crystal; symmetry; case; functional; remark; result
α-quartz SiO2; P3221; Al on Si's site next to C on O's site, charge +1, C1 symmetry, local vibrational mode: the only one, mainly a stretch of O-C; RPBE at r2SCAN's lattice; its lab check passed, but had no case like this; harmonic wavenumber 1411 cm-1
diamond cubic Si; -; complex of a substitutional C impurity and interstitial N, charge 0, C1 symmetry, local vibrational mode: the 2nd highest of 5; HSE06 at r2SCAN's lattice; -; harmonic wavenumber (64-site cell, one k-point) 764 cm-1